First-principles data

Compound & Space group & Functional & Rigidity modulus [GPa] & Young's modulus [GPa] & Negative ratio of transverse to axial strain & Density ρ [g/cm³] & Inverse volume compressibility [GPa] & Universal anisotropy index (5G_V/G$_{R}$ + K$_{V}$/K$_{R}$ − 6) & observed \\
\hline
LaAg2 & Imma & r²SCAN & 14.8 & 41.1 & 0.39 & 8.04 & 58.0 & 0.45 & - \\
tetragonal Ca$_{2}$RuRhGe$_{2}$ & P$\bar{4}$m2 & r²SCAN & 48.1 & 119 & 0.24 & 5.84 & 73.3 & 0.73 & - \\
Mg2Ag2Zn3 & C2/m & r²SCAN & 23.8 & 64.2 & 0.35 & 6.31 & 66.6 & 1.4 & - \\
Ru2P & Pnma & r²SCAN & 73.3 & 201 & 0.37 & 9.82 & 252 & 2.5 & density 9.855 g/cm³ (x-ray) \\
rhombohedral Zr$_{5}$In$_{2}$C$_{3}$ & R$\bar{3}$m & r²SCAN & 98.0 & 238 & 0.21 & 6.91 & 138 & 0.08 & - \\
Ti3Nb2C4 & C2/m & r²SCAN & 149 & 365 & 0.23 & 5.98 & 221 & 0.12 & - \\
tetragonal Pt$_{3}$AuZn$_{2}$ & P4/mmm & r²SCAN & 52.2 & 144 & 0.38 & 17 & 198 & 1.2 & - \\
triclinic CuSn(SO$_{4}$)$_{2}$ & P$\bar{1}$ & r²SCAN & 28.8 & 74.8 & 0.30 & 4.36 & 53.9 & 1.3 & - \\
monoclinic SrMnF$_{5}$ & C2/c & r2SCAN+U & 21.4 & 57.9 & 0.35 & 3.50 & 65.8 & 7.0 & - \\
rhombohedral MnBO$_{3}$ & R$\bar{3}$ & r2SCAN+U & 81.8 & 210 & 0.28 & 4.12 & 155 & 0.89 & - \\
CrV2O6 & P42/mnm & r2SCAN+U & 107 & 277 & 0.29 & 4.72 & 214 & 2.5 & - \\
orthorhombic BaO$_{2}$ & Pnma & r²SCAN & 36.7 & 93.0 & 0.27 & 5.62 & 65.9 & 0.32 & BaO2 (I4/mmm): bulk modulus 105 GPa; BaO2 (tetragonal, I4/mmm): density 5.43 g/cm³ \\